Simulation summary

| formula | space group | theory | result |
|---|---|---|---|
| Hf$_{8}$In$_{2}$C$_{3}$N$_{3}$ | P$\bar{3}$m1 | r2SCAN | NN Hf–C separation 2.21 Å; NN Hf–N separation 2.25 Å; NN Hf–In separation 3.08 Å |
| K4TlBr5 | I4/m | r²SCAN+rVV10 | ΔH$_{f}$ -1.77 eV per atom |
| CoGaBrCl$_{4}$ | P$\bar{1}$ | r²SCAN+U+rVV10 shifted to the HSE06 gap | refractive index n (λ → ∞) 1.78; electronic dielectric constant 3.17; n at 589 nm 1.81; birefringence Δn at long wavelengths 0.067; birefringence value (Δn) at λ = 589 nm 0.075; Abbe number 32 |
| PdAsS | P2$_{1}$3 | r2SCAN | average Bader volume of Pd 16.5 Å3; average Bader volume of As 17.8 Å3; average Bader volume of S 19.5 Å3 |
| Hf4MoPd | P4/mmm | r2SCAN | ε$_{1}$ at 633 nm -0.13; absorptive part ε$_{2}$ of the complex permittivity for 633 nm light 18 |
| Nb$_{3}$Br$_{7}$Cl | P3m1 | r²SCAN+rVV10 | niobium electric field gradient (V$_{zz}$) -2.74 ×10²¹ V/m²; asymmetry parameter η of the Nb EFG tensor 0.72; magnitude of the Nb quadrupole coupling constant 21.2 MHz; highest zero-field quadrupole resonance frequency of the Nb nuclei 3.38 MHz; chlorine electric field gradient (V$_{zz}$) 1.65 ×10²¹ V/m²; asymmetry parameter η of the Cl EFG tensor 0.00 |
| Cu$_{8}$As$_{2}$P | Immm | r2SCAN | Fermi-level DOS projected onto Cu 3d orbitals (per eV per Cu atom) 0.087; Fermi-level DOS projected onto As 4s orbitals (per eV per As atom) 0.050; Fermi-level DOS projected onto As 4p orbitals (per eV per As atom) 0.38; Fermi-level DOS projected onto P 3p orbitals (per eV per P atom) 0.29 |
| NaPb$_{2}$PuCl$_{8}$ | P2/m | HSE06 | calculated E$_{g}$ 3.43 eV |
| Pd4Zn3In2 | C2/m | r2SCAN | calculated E$_{g}$ 0.00 eV |
| BiSc$_{2}$TeO$_{8}$ | Cmmm | r2SCAN | magnitude of the Sc quadrupole coupling constant 14.7 MHz; highest zero-field quadrupole resonance frequency of the Sc nuclei 3.06 MHz; tellurium electric field gradient (V$_{zz}$) 3.09 ×10²¹ V/m²; asymmetry parameter η of the Te EFG tensor 0.72 |
| NiAs-type NiSb | - | r2SCAN | bulk modulus B 125 GPa |
| La$_{3}$Pd$_{2}$Al$_{9}$ | Immm | r2SCAN | ε$_{1}$ at 633 nm -2.6; absorptive part ε$_{2}$ of the complex permittivity for 633 nm light 30 |
| CoTaTe$_{4}$ | Pmn2$_{1}$ | r²SCAN+rVV10 | N(E$_{F}$) 0.14 per eV per atom |
| MgRuSn | Fdd2 | r2SCAN | reflectance at a wavelength of 450 nm 50 %; reflectance at a wavelength of 550 nm 48 %; reflectance at a wavelength of 633 nm 49 %; reflectance at a wavelength of 650 nm 49 % |
| NiGaS$_{2}$ | P$\bar{4}$m2 | r2SCAN | nickel electric field gradient (V$_{zz}$) 5.23 ×10²¹ V/m²; asymmetry parameter η of the Ni EFG tensor 0.12; magnitude of the Ni quadrupole coupling constant 20.5 MHz; highest zero-field quadrupole resonance frequency of the Ni nuclei 10.3 MHz; gallium electric field gradient (V$_{zz}$) -0.75 ×10²¹ V/m²; asymmetry parameter η of the Ga EFG tensor 0.04 |
| Chevrel-phase SrMo$_{6}$Se$_{8}$ | - | HSE06 | calculated E$_{g}$ 0.00 eV |
| MnTi$_{2}$Se$_{4}$ | C2/m | HSE06 | calculated E$_{g}$ 0.78 eV |
| RhZn$_{7}$ | Fm$\bar{3}$m | r2SCAN | CIELAB lightness 82; CIELAB a* -1; colour coordinate b* 3; metric chroma C*$_{ab}$ 3 |
| Li$_{4}$GeS$_{4}$ | Pnma | r2SCAN | hole effective mass along [001] 0.98 m₀; hole eff. mass (b direction) 1.7 m₀; hole effective mass along [100] 4.3 m₀ |
| PbHf(AsO4)2 | C2/m | r²SCAN shifted to the HSE06 gap | index of refraction along b at a wavelength of 589 nm 1.85; refractive index nearly perpendicular to (100) at a wavelength of 589 nm 1.89; n at 589 nm along the indicatrix axis 7° from the crystallographic c axis 1.92 |
| Ag2AlTe3 | Cc | r²SCAN+rVV10 | C$_{44}$ 2.6 GPa; C$_{55}$ 9.0 GPa; C$_{66}$ 10.6 GPa; C$_{15}$ 4.0 GPa; C$_{25}$ -3.4 GPa; C$_{35}$ -0.9 GPa |
| Cs$_{2}$UIBr$_{5}$ | I4mm | r²SCAN+U | hull distance 4 meV per atom; calculated density 4.61 g/cm^3 |
| Ca2Cr2O7 | P-1 | r²SCAN+U | 3d orbital population per Cr atom (occupied states) 3.9; DOS-weighted average of E − E$_{VBM}$ over occupied Cr 3d states -4.97 eV; 2p orbital population per O atom (occupied states) 4.9; DOS-weighted average of E − E$_{VBM}$ over occupied O 2p states -4.06 eV |
| K4NaCe3S8 | R-3m | r²SCAN+rVV10 | net spin moment 0.00 μB/atom |